WGeSi (space group Cmcm), (010) surface, 16.1 Å film | WC | average DOS within approximately ±0.2 eV of the Fermi level: 0.475 states/eV per atom